compound; symmetry; theory; bulk over shear modulus; longitudinal sound speed [km/s]; transverse sound speed [km/s]; mean sound speed [km/s]; Debye temperature [K]; minimum lattice thermal conductivity [W/(m K)]
triplite (Mn2(PO4)F); -; r2SCAN+U; 2.54; 6.63; 3.37; 3.77; 491; 1.4
Na3B5O9·H2O; Pca21; r²SCAN; 1.73; 7.13; 4.07; 4.52; 638; 1.9